Computed values

DFT (PBEsol) run on Cs3RbAg2P2 (Pm) (remark: without LO-TO splitting) finished: highest zone-center phonon frequency = 291 cm⁻¹
HISS run on VRu2Zn (Fm-3m), P = 10 GPa (remark: without LO-TO splitting) finished: highest zone-center phonon frequency = 267 cm⁻¹
r2SCAN meta-GGA run on Mg2SnGeN4 (Pmn21) (remark: without LO-TO splitting) finished: highest zone-center phonon frequency = 729 cm⁻¹
DFT (PBEsol) run on Y3AlN (Pm-3m) (remark: without LO-TO splitting) finished: highest zone-center phonon frequency = 434 cm⁻¹
GFN1-xTB (tight binding) run on ordered Sn0.25Ge0.625Si0.125 (P3m1), uniaxial strain ∥ [0001]: +3%, transverse dimensions constant (remark: without LO-TO splitting) finished: highest zone-center phonon frequency = 342 cm⁻¹
DFT (PBEsol) run on InAgZn (P-6m2) (remark: without LO-TO splitting) finished: highest zone-center phonon frequency = 173 cm⁻¹
HSE06 hybrid DFT run on MgAg4Zn2Ga (P4/mmm) (remark: doubtful: it relaxed to a cell whose proportions differ from the given one's by over 8%; without LO-TO splitting) finished: highest zone-center phonon frequency = 239 cm⁻¹
HISS run on Ca2HfZrSb4 (P2/m) (remark: without LO-TO splitting) finished: highest zone-center phonon frequency = 205 cm⁻¹
DFT (PBEsol) run on AlTlSb2 (I-42d) (remark: without LO-TO splitting) finished: highest zone-center phonon frequency = 304 cm⁻¹
r2SCAN meta-GGA run on MgYNO (Pmc2_1) (remark: without LO-TO splitting) finished: highest zone-center phonon frequency = 538 cm⁻¹
r2SCAN meta-GGA run on SrCo2Ga2 (I4/mmm) (remark: without LO-TO splitting) finished: highest zone-center phonon frequency = 290 cm⁻¹
SOGGA11 run on AuBSe2 (I-42d) (remark: without LO-TO splitting) finished: highest zone-center phonon frequency = 573 cm⁻¹
HSE06 hybrid DFT run on CaZn2GaSi (I-4m2) (remark: without LO-TO splitting) finished: highest zone-center phonon frequency = 237 cm⁻¹
r²SCAN+D3(BJ) run on Sn3S5Se (P31m) (remark: without LO-TO splitting) finished: highest zone-center phonon frequency = 336 cm⁻¹
r2SCAN meta-GGA run on Ag3TaSSe3 (R3m), (0001)-plane biaxial strain: -2.25%, cell clamped out of plane (remark: without LO-TO splitting) finished: highest zone-center phonon frequency = 383 cm⁻¹
DFT (PBEsol) run on In4AsPSb2 (Cm), under +1.2% shear between [010] and [100] (remark: without LO-TO splitting) finished: highest zone-center phonon frequency = 299 cm⁻¹
DFT (PBEsol) run on CoPdB2 (Amm2) (remark: without LO-TO splitting) finished: highest zone-center phonon frequency = 743 cm⁻¹
DFT (PBEsol) run on ordered GaP0.875As0.125 (F-43m) (remark: without LO-TO splitting) finished: highest zone-center phonon frequency = 360 cm⁻¹
DFT (PBEsol) run on Sc4AsS4 (I4/m) (remark: without LO-TO splitting) finished: highest zone-center phonon frequency = 312 cm⁻¹
GFN1-xTB (tight binding) run on In3Al3NP5 (P3m1), +1.5% axial strain in the [1-100] direction (remark: without LO-TO splitting) finished: highest zone-center phonon frequency = 435 cm⁻¹
rVV10 run on Sn3Se4Te2 (P-3m1) (remark: without LO-TO splitting) finished: highest zone-center phonon frequency = 206 cm⁻¹
HSE06 hybrid DFT run on antiperovskite Ca3SnO, (111) plane strained biaxially by +0.75% (remark: without LO-TO splitting) finished: highest zone-center phonon frequency = 286 cm⁻¹
PET-OMat-S (machine-learned potential) run on Pb2FeO2F2 (I4/mmm) (remark: without LO-TO splitting) finished: highest zone-center phonon frequency = 449 cm⁻¹
DFT (PBEsol) run on C15 Cr2Zr (Fd-3m) (remark: without LO-TO splitting) finished: highest zone-center phonon frequency = 348 cm⁻¹